Calculated properties

(010) GeCSi6 surface (Cm), 7.4-Å-thick slab by DFT (PBEsol) → work function Φ 4.8 eV
(11-20) ZrTaC2 surface (R-3m), 8.0-Å-thick slab by DFT (PBEsol) → work function Φ 3.7 eV
(100) ordered Ta0.5Nb0.5N surface (Imm2), 5.9-Å-thick slab by rev-vdW-DF2 → work function Φ 4.4 eV
(010) Rh2Cu3Al5 surface (Cm), 6.1-Å-thick slab by DFT (r2SCAN) → work function Φ 4.6 eV